{"formula": "In0.25Al0.125Ga0.625N/In0.3125Al0.6875N on Mg0.1875Zn0.8125O(10−10)", "xc": "HSE06+SOC", "conduction band discontinuity ΔEc (positive if higher in the second layer) [eV]": 0.299, "calculated energy gap of the first layer [eV]": 2.537, "calculated energy gap of the second layer [eV]": 2.994}
{"formula": "GaAs1−xSbx (x = 0.875)/CdSe heterojunction grown on InAs(110)", "xc": "HSE06+SOC", "remark": "this method failed a lab check: barrier for electrons", "conduction band discontinuity ΔEc (positive if higher in the second layer) [eV]": -0.493}
{"formula": "In0.0625Al0.5625Ga0.375Sb/AlxGa1−xSb (x = 0.6875) heterojunction grown on GaSb(001)", "xc": "HSE06+SOC", "conduction band discontinuity ΔEc (positive if higher in the second layer) [eV]": 0.041, "valence band discontinuity ΔEv (positive if higher in the first layer) [eV]": 0.076, "calculated energy gap of the first layer [eV]": 1.219, "calculated energy gap of the second layer [eV]": 1.335}
{"formula": "In0.6875Al0.3125As0.5P0.5/InP heterojunction grown on InP(001)", "xc": "HSE06+SOC", "conduction band discontinuity ΔEc (positive if higher in the second layer) [eV]": -0.185, "valence band discontinuity ΔEv (positive if higher in the first layer) [eV]": 0.116, "calculated energy gap of the first layer [eV]": 1.453, "calculated energy gap of the second layer [eV]": 1.384}
{"formula": "Ge1−xSnx (x = 0.0625)/In0.375Al0.625P0.8125Sb0.1875 heterojunction grown on GaAs(110)", "xc": "HSE06+SOC", "remark": "this method failed a lab check: barrier for electrons", "conduction band discontinuity ΔEc (positive if higher in the second layer) [eV]": 0.103}
{"formula": "Si1−xGex (x = 0.375)/Si heterojunction grown on Si(001)", "xc": "HSE06+SOC", "conduction band discontinuity ΔEc (positive if higher in the second layer) [eV]": -0.125, "valence band discontinuity ΔEv (positive if higher in the first layer) [eV]": 0.392, "calculated energy gap of the first layer [eV]": 0.856, "calculated energy gap of the second layer [eV]": 1.123}
{"formula": "NaTaO3/NaNbO3 heterojunction grown on LaAlO3(001)", "xc": "a dielectric-dependent hybrid+SOC", "remark": "this method failed a lab check: barrier for electrons", "conduction band discontinuity ΔEc (positive if higher in the second layer) [eV]": -0.745}
{"formula": "Al0.75Ga0.25Sb/InAs on GaSb(001)", "xc": "HSE06+SOC", "conduction band discontinuity ΔEc (positive if higher in the second layer) [eV]": -1.387, "valence band discontinuity ΔEv (positive if higher in the first layer) [eV]": 0.299, "calculated energy gap of the first layer [eV]": 1.350, "calculated energy gap of the second layer [eV]": 0.263}
{"formula": "BiScO3/SrHfO3 heterojunction grown on LaScO3(001)", "xc": "a dielectric-dependent hybrid+SOC", "remark": "this method failed a lab check: barrier for electrons", "conduction band discontinuity ΔEc (positive if higher in the second layer) [eV]": 1.759}
{"formula": "AlxGa1−xN (x = 0.25)/AlxGa1−xN (x = 0.125) heterojunction grown on AlN(0001)", "xc": "HSE06+SOC", "conduction band discontinuity ΔEc (positive if higher in the second layer) [eV]": -0.153, "calculated energy gap of the first layer [eV]": 3.856, "calculated energy gap of the second layer [eV]": 3.584}
{"formula": "InxAl1−xAs (x = 0.5625)/AlAs1−xSbx (x = 0.4375) heterojunction grown on InP(001)", "xc": "HSE06+SOC", "conduction band discontinuity ΔEc (positive if higher in the second layer) [eV]": 0.413, "valence band discontinuity ΔEv (positive if higher in the first layer) [eV]": -0.153, "calculated energy gap of the first layer [eV]": 1.293, "calculated energy gap of the second layer [eV]": 1.553}
{"formula": "GaAs/In0.0625Al0.625Ga0.3125As heterojunction grown on GaAs(110)", "xc": "HSE06+SOC", "conduction band discontinuity ΔEc (positive if higher in the second layer) [eV]": 0.254, "valence band discontinuity ΔEv (positive if higher in the first layer) [eV]": 0.311, "calculated energy gap of the first layer [eV]": 1.304, "calculated energy gap of the second layer [eV]": 1.870}
{"formula": "In0.0625Al0.625Ga0.3125N/InxAl1−xN (x = 0.3125) heterojunction grown on GaN(0001)", "xc": "HSE06+SOC", "conduction band discontinuity ΔEc (positive if higher in the second layer) [eV]": -0.771, "calculated energy gap of the first layer [eV]": 4.174, "calculated energy gap of the second layer [eV]": 2.908}
{"formula": "In0.25Ga0.75As0.8125P0.1875/GaAs heterojunction grown on GaAs(110)", "xc": "HSE06+SOC", "conduction band discontinuity ΔEc (positive if higher in the second layer) [eV]": 0.092, "valence band discontinuity ΔEv (positive if higher in the first layer) [eV]": 0.026, "calculated energy gap of the first layer [eV]": 1.187, "calculated energy gap of the second layer [eV]": 1.304}
{"formula": "AlxGa1−xAs (x = 0.1875)/AlxGa1−xAs (x = 0.8125) heterojunction grown on GaAs(001)", "xc": "HSE06+SOC", "conduction band discontinuity ΔEc (positive if higher in the second layer) [eV]": 0.067, "valence band discontinuity ΔEv (positive if higher in the first layer) [eV]": 0.366, "calculated energy gap of the first layer [eV]": 1.534, "calculated energy gap of the second layer [eV]": 1.967}
{"formula": "InAs0.0625P0.9375/In0.5Ga0.5As on InAs0.0625P0.9375(001)", "xc": "HSE06+SOC", "conduction band discontinuity ΔEc (positive if higher in the second layer) [eV]": -0.269, "valence band discontinuity ΔEv (positive if higher in the first layer) [eV]": -0.408, "calculated energy gap of the first layer [eV]": 1.305, "calculated energy gap of the second layer [eV]": 0.628}